Crystal; Symmetry; Case; Method; Remark; Result; measured
InGaPAs; P3m1; neutral Ga-on-As antisite (next to 3 Ga and 1 In), 32-atom cell, from the pure elements; PET-OMat-S (machine-learned potential); -; E_form 1.76 eV; -
Al7P3Sb4; C2, no. 5; -; PBE; -; mean Sb–neighbor distance (4 nearest neighbors) 2.670 Å; -
high quartz (SiO2); -; -; PBE; doubtful: it includes the strain energy of another functional's geometry; formation energy per atom -2.80 eV atom⁻¹; SiO2 (alpha, P3121): formation enthalpy -910.94 kJ/mol, or -3.1471 eV/atom (298 K)
HgCdSTe; R3m; (11-20) surface, 6.6 Å film; revPBE; doubtful: it includes the strain energy of another functional's geometry; E_surf 0.13 J/m^2; -